First-principles data

Task: estimate the rev-vdW-DF2 result for a 2D sheet of tetragonal CdPbO2 in P4mm (4 monolayers) (remark: doubtful).
Answer: electron affinity χ 2.8 eV

Task: estimate the DFT-PBEsol result for the point defect As_Te in wurtzite beryllium telluride in P6_3mc (1 of 18 replaced).
Answer: unit cell dimension a 3.918 Å, c 6.507 Å, average nearest-neighbor distance at the 4-coordinate dopant site 2.223 Å and volume change per atom -1.679 %

Q: What does DFT-PBEsol give for the point defect Br_S in tetragonal Li2AgNbS4 in P-42m (doped with 25% bromine)?
A: The unit cell dimension a is 6.234 Å, the c is 5.666 Å, the average nearest-neighbor distance at the 4-coordinate dopant site is 2.804 Å and the volume change per atom is 2.938 %.

Task: estimate the SevenNet-0+D3(BJ) (machine-learned potential) result for trigonal Sn2GeSe6 in P-31m.
Answer: Hill shear modulus 10.52 GPa, E_VRH 27.28 GPa, elastic stiffness coefficient c11 85.18 GPa, elastic stiffness coefficient c12 33.93 GPa, elastic stiffness coefficient c13 9.32 GPa and elastic stiffness coefficient c33 12.80 GPa

Q: What does DFT-PBE give for orthorhombic ordered NiGe0.5Si0.5 in Pmc2_1?
A: The lowest zone-center optical phonon frequency (negative if imaginary) is 119.1 cm^-1.

Q: What does DFT-PBEsol give for the (110) NaCl-type scandium bismuthide surface (14.7 Å thick)?
A: The near-Fermi-level density of states (DOS, window half-width ≈ 0.2 eV) is 0.306 states/eV per atom.

Task: estimate the DFT (LDA) result for a 2D sheet of rhombohedral BiSbSeTe2 in R3m (1 monolayer).
Answer: calculated E_g (direct) 0.922 eV

Task: estimate the DFT-PBEsol result for the point defect Al_Si (site 1 of 8) in trigonal SnSi2 in P3m1 (doped with 12.5% aluminum).
Answer: unit cell dimension a 4.075 Å, c 20.70 Å, average nearest-neighbor distance at the 4-coordinate dopant site 2.625 Å and volume change per atom 1.196 %